DFT results

With B3LYP-D4/C-PCM, we obtain for the aqueous cleavage of the Al-N bond of Al(OH)2(H2O)-NHAl(OH)2(H2O) (a cluster model of AlN) by F⁻ (3 further explicit waters, etchant at 1 mol/L, a path on which the metal first binds the new group) (remark: this method missed its lab check; the metal has fewer neighbors than in many solids, so may react far more easily than its film; the metal may hold too few waters; ωB97M-V's barriers on metals are below measured ones; forms with a further bridge, which can be much lower, were left out) a free energy difference at 25 °C between the two points that fix the ωB97M-V barrier (upper minus lower) of 56.2 kJ/mol.
Calculations on one He atom in Si32P4O74 model of phosphosilicate glass with one phosphorus atom per eight silicon atoms (passing through a ring of 9 Si, 1 P and 10 O at one periodic cell's bottleneck, centred 2.14 Å from the nearest atom of the undisturbed structure, closest contact 2.33 Å between He of the gas and O of the glass) with rev-vdW-DF2 on r²SCAN+rVV10 geometries (remark: not checked against measurements; the glass is a bond-switching model) yield an Ea for permeation (highest transition state on the easiest route through the glass vs. the free gas) of 0.26 eV and an ETS − E_min for diffusion (TS: highest point of the easiest path through the glass, min: lowest-energy site) of 0.30 eV.